Meep, on r²SCAN with the gap of HSE06 gives wolframite indium orthotantalate (space group P2/c) an efficiency of a flat lens's zone at 532 nm of 31.8 %. Meep, on r²SCAN+rVV10 with the gap of HSE06 gives Zn2SiO4 (space group I-42d) an efficiency of a flat lens's zone at 532 nm of 14.7 %. Meep, on r²SCAN predicts that the barium bismuth oxide BaBi$_2$O$_4$ (space group C2/m) (gap: own, wavelength: 532, pitch: 239, height: 266) has an efficiency of a flat lens's zone at 532 nm of 40 %. Meep, on r²SCAN with the gap of HSE06 predicts that CaTi(BO$_3$)$_2$ (space group R$\bar{3}$) has an efficiency of a flat lens's zone at 532 nm of 21.9 %. Meep, on r²SCAN with the gap of HSE06 predicts that the thallium lead zirconium selenide Tl$_2$PbZrSe$_4$ (space group C2/c) has an efficiency of a flat lens's zone at 532 nm of 29.2 %. Meep, on r²SCAN with the gap of HSE06 gives lithium rubidium molybdate (space group Cc) an efficiency of a flat lens's zone at 532 nm of 14.4 %. Meep, on r²SCAN+rVV10 with the gap of HSE06 gives the strontium lanthanum oxide Sr$_2$La$_2$O$_5$ (space group Cmce) an efficiency of a flat lens's zone at 532 nm of 28 %. Meep, on r²SCAN with the gap of HSE06 predicts that magnesium aluminium oxide spinel (space group Fd$\bar{3}$m) has an efficiency of a flat lens's zone at 532 nm of 12.1 %. Meep, on r²SCAN with the gap of HSE06 predicts that the potassium titanium oxide K$_6$Ti$_2$O$_7$ (space group P2$_1$/c) has an efficiency of a flat lens's zone at 532 nm of 13 %. an index that was given by hand gives Ba3Sb2O (space group Pbam) (gap: HSE06, wavelength: 532, pitch: 239, height: 266) (remark: with an index that was given by hand) an efficiency of a flat lens's zone at 532 nm of 11.6 %, a film's refractive index n at 532 nm of 3.16 and a film's extinction coefficient k at 532 nm of 0.85. Meep, on r²SCAN with the gap of HSE06 gives the barium zinc fluoride Ba$_2$Zn$_7$F$_{18}$ (space group P$\bar{1}$) an efficiency of a flat lens's zone at 532 nm of 7.5 %. Meep, on r²SCAN with the gap of HSE06 gives the lead zirconium sulfide Pb$_2$ZrS$_4$ (space group Pbam) an efficiency of a flat lens's zone at 532 nm of 38.9 %. Meep, on r²SCAN+rVV10 with the gap of HSE06 gives BaBi2O(BO3)2 (space group P63/m) an efficiency of a flat lens's zone at 532 nm of 37.7 %. Meep, on r²SCAN with the gap of HSE06 gives the yttrium aluminum nitride YAl$_3$N$_4$ (space group Cm) an efficiency of a flat lens's zone at 532 nm of 41.3 %. Meep, on r²SCAN with the gap of HSE06 predicts that the sodium tantalum nitride NaTaN$_2$ (space group R$\bar{3}$m) has an efficiency of a flat lens's zone at 532 nm of 79.9 %. Meep, on r²SCAN+rVV10 with the gap of HSE06 gives K2Zr2O5 (space group Pnna) an efficiency of a flat lens's zone at 532 nm of 20.9 %.